{"compound": "InGaZnO₄ in a low-density amorphous state at 5.24 g/cm³", "system": "O atom (bonded to 2 Ga and 1 Zn at 1.87 to 2.02 Å), quenched structure 4, no defects", "method": "LAK on r2SCAN geometries", "remark": "such values missed their lab check; a learned potential made the glass", "quadrupole coupling C_Q of ¹⁷O [MHz]": 4.00}